Computed values

compound  system  method  remark  result
amorphous indium-gallium oxide (1:5 In:Ga)  Ga atom (bonded to 4 O at 1.79 to 2.00 Å), defect-free, melt-quenched sample 4  HSE06 on r2SCAN geometries  such values missed their lab check; a learned potential made the glass  ⁷¹Ga C_Q -28.1 MHz
amorphous oxide with a metal composition of In:Ga:Zn = 1:4:1  Ga atom (neighbours O at 1.84, 1.92, 1.95 and 2.11 Å; H at 1.66 Å; nearest metal Ga at 2.86 Å; 1.66 Å from the defect) at interstitial H (charge -1; as H on metal; nearest metals Ga at 1.7 Å, Zn at 1.9 Å, Ga at 2.5 Å, Ga at 2.6 Å and Ga at 3.2 Å)  r²SCAN  such values missed their lab check; a learned potential made the glass; usually not the lowest form at this charge  ⁷¹Ga C_Q -20.1 MHz; η_Q 0.61